Within PBE, PdSbTe(001) surface (space group P2_13) (d_slab = 6.6 Å) is found to have a mean distance to the nearest neighbour of 2.672 Å, a distance between the film's outermost nuclei of 5.174 Å and a shortest distance between two atoms of 2.615 Å.
FeNiP (space group P-62m) was studied in PBEsol, where its density of states within about 0.4 eV of the Fermi level equals 0.624 states/eV per atom, its spin polarisation near the Fermi level equals -52.84 % and its largest spin moment on one atom equals 1.257 μB.